Computed values

tetragonal Er2Ni2Sn (space group P4/mbm) by DFT-r2SCAN -> Im ε_inter at ħω = 0.5 eV 51, Im ε_inter at ħω = 0.75 eV 59, Im ε_inter at ħω = 1 eV 30, Im ε_inter at ħω = 1.25 eV 26, Im ε_inter at ħω = 1.5 eV 26, Im ε_inter at ħω = 2 eV 19
monoclinic Cu2IrLa8 (space group C2/m) by DFT-r2SCAN -> Im ε_inter at ħω = 3 eV 11, Im ε_inter at ħω = 5 eV 5.6
Ca3Sn (space group P63/mmc) by DFT-r2SCAN -> Im ε_inter at ħω = 0.5 eV 14, Im ε_inter at ħω = 0.75 eV 11, Im ε_inter at ħω = 1 eV 8.8, Im ε_inter at ħω = 1.25 eV 12, Im ε_inter at ħω = 1.5 eV 18, Im ε_inter at ħω = 2 eV 19
tetragonal MgMoRh6 (space group P4/mmm) by DFT-r2SCAN -> Im ε_inter at ħω = 0.5 eV 82, Im ε_inter at ħω = 0.75 eV 72, Im ε_inter at ħω = 1 eV 75, Im ε_inter at ħω = 1.25 eV 64, Im ε_inter at ħω = 1.5 eV 53, Im ε_inter at ħω = 2 eV 45
tetragonal GaPt5Ti (space group P4/mmm) by DFT-r2SCAN -> Im ε_inter at ħω = 0.5 eV 7.4, Im ε_inter at ħω = 0.75 eV 8.6, Im ε_inter at ħω = 1 eV 17, Im ε_inter at ħω = 1.25 eV 28, Im ε_inter at ħω = 1.5 eV 31, Im ε_inter at ħω = 2 eV 39
tetragonal BaPtTi (space group P4/nmm) by DFT-r2SCAN -> Im ε_inter at ħω = 3 eV 8.3, Im ε_inter at ħω = 5 eV 7.5
trigonal Pd2Pt3Zn4 (space group P-3m1) by DFT-r2SCAN -> Im ε_inter at ħω = 3 eV 8.9, Im ε_inter at ħω = 5 eV 6.2
hexagonal Al2Pd3Y3 (space group P63/mcm) by DFT-r2SCAN -> Im ε_inter at ħω = 0.5 eV 76, Im ε_inter at ħω = 0.75 eV 44, Im ε_inter at ħω = 1 eV 37, Im ε_inter at ħω = 1.25 eV 24, Im ε_inter at ħω = 1.5 eV 20, Im ε_inter at ħω = 2 eV 17
tetragonal GeSnZr4 (space group P4/mcc) by DFT-r2SCAN -> Im ε_inter at ħω = 0.5 eV 39, Im ε_inter at ħω = 0.75 eV 34, Im ε_inter at ħω = 1 eV 33, Im ε_inter at ħω = 1.25 eV 26, Im ε_inter at ħω = 1.5 eV 20, Im ε_inter at ħω = 2 eV 18
monoclinic AsSSb2Sc4 (space group P2/m) by DFT-r2SCAN -> Im ε_inter at ħω = 3 eV 12, Im ε_inter at ħω = 5 eV 8.1
tetragonal CrIr2Mn (space group P4/mmm) by DFT-r2SCAN -> Im ε_inter at ħω = 3 eV 31, Im ε_inter at ħω = 5 eV 7.9
SrCa2Pd8Pt (space group R-3m) by DFT-r2SCAN -> Im ε_inter at ħω = 0.5 eV 62, Im ε_inter at ħω = 0.75 eV 48, Im ε_inter at ħω = 1 eV 52, Im ε_inter at ħω = 1.25 eV 35, Im ε_inter at ħω = 1.5 eV 23, Im ε_inter at ħω = 2 eV 20